Calculated properties

r2SCAN+U gives ScVO3 [Ibca] a theoretical band gap of 1.06 eV.
HSE06 hybrid DFT predicts that laurionite-type lead hydroxide iodide has a theoretical band gap of 3.68 eV.
HSE06 hybrid DFT predicts that gamma-phosphorus(V) nitride has a theoretical band gap of 4.13 eV. When P3N5 (amorphous) is measured, the optical gap is 5.1 eV (film, approximate value).
HSE06 hybrid DFT gives Sc2VO5 [P1] a theoretical band gap of 1.47 eV.